Calculated properties

When a (110) slab of CaY4Rh5 (P4/mmm) (7.2 Å film) is calculated with HSE06 (remark: doubtful: it includes the strain energy of another functional's geometry), the specific surface energy is 1.38 J m⁻².
We ran HSE06 on PtIn6 (P4/mmm) and found that its N(E) within ~0.4 eV of EF is 0.419 states/eV per atom.
When InAl7PAs7 (Cm) is calculated with HSE06, the calculated width of the largest electronic gap close to EF is 2.019 eV and the calculated energy gap between occupied and unoccupied states is 2.019 eV.
We ran PBEsol on Ti2PdSiGe (Pmc2_1) and found that its volume is 14.9 Å^3/atom.
When a (100) slab of Ti2V3Si4 (P2_1/c) (12.1 Å film) is calculated with r2SCAN, the mean NN distance is 2.423 angstrom, the distance between the top and bottom atomic planes of the slab is 11.13 angstrom and the smallest interatomic separation is 2.318 angstrom.
We ran PBEsol on a neutral H interstitial in Y2O2Te (I4/mmm) (25-atom cell, from the pure elements) and found that its ΔEf is 1.15 eV.
We ran AM05 on ScZrS3 (P-6c2) (remark: doubtful: it includes the strain energy of another functional's geometry) and found that its E_f is -1.68 eV per atom.
We ran MACE-MPA-0+D3(BJ) (machine-learned potential) on an ultrathin sheet of GaAlSeS (P-3m1) (1 layer) and found that its E_f is -0.65 eV per atom.
When cubic perovskite potassium iron(II) fluoride is calculated with N12-SX, the max. atomic spin moment ms is 3.720 Bohr magnetons. In the lab, it shows an ordered moment of 4.4 μB (perovskite, for Fe, neutron diffraction).
When the (110) surface of Zr8N3O2 (C2/m) (11.0 Å film) is calculated with HSE06, the N(E) within ~0.2 eV of EF is 0.401 states/eV per atom.
When MgAl2GeN4 (I-42m) is calculated with PBEsol+D3(BJ) (remark: doubtful: it includes the strain energy of another functional's geometry), the E_f is -1.14 eV per atom.
We ran r2SCAN on a (10-10) slab of Mg2Ni3P (P6_3/mmc) (12.7 Å film) and found that its specific surface energy is 1.64 J m⁻².